DFT results

At the r²SCAN ΔSCF on r²SCAN+rVV10 geometries level, a surface Zn atom (bonded to 4 O, and to O of the adsorbate; 1.2 Å below the adsorbate-free surface's top heavy atom) beside reacted H2O2 (split into HO2 (on Zn) and H (on O)) on hydroxyl-terminated wurtzite ZnO(0001) with bridging OH at a surface density of 5.6 nm⁻² (coverage 0.92 per nm²) (remark: the slab has an unscreened polarization field; the slab's own field lowers the top's lines by roughly 0.2 eV against the substrate's; its calibration, in a metal, may not carry over; other products may be lower) shows an E_B(Zn 2p3/2) (adsorbate-free surface E_vac = 0, calibrated to one experimental line) of 1024.14 eV.